1. AlB2-type manganese diboride (P6/mmm), compare: mixture: LDA against the same mixture relaxed again LDA decomposition energy (compound minus competing-phase mixture) 113 meV/atom
2. rhombohedral ordered Hf0.8Ti0.2C (R-3m), compare: mixture: LDA against the same mixture relaxed again LDA decomposition energy (compound minus competing-phase mixture) 28 meV/atom